Computed values

At the optB88-vdW level, LaNiZn in P4/nmm, tetragonal shows a mean density of states in a window of roughly ±0.2 eV centred on E$_{F}$ of 0.776 states/eV per atom.